Formula	Symmetry	Case	Method	Remark	Energy of substitution [eV]
Ba₂CaIrO₆	Fm3̄m	Sr substitutional on Ba, substitution level 1/6	SevenNet-0 (machine-learned potential)	-	0.24
tetragonal CsO₂	I4/mmm	Ba substitutional on Cs, substitution level 1/8	DFT (PBEsol)	-	-3.15
argutite (GeO₂)	-	Ga substitutional on Ge, substitution level 1/8	DFT (PBEsol)	doubtful: it includes the strain energy of another functional's geometry	0.91
Ge3N4	I-43d	O substituting for N, 1 in 16	r2SCAN meta-GGA	-	-0.24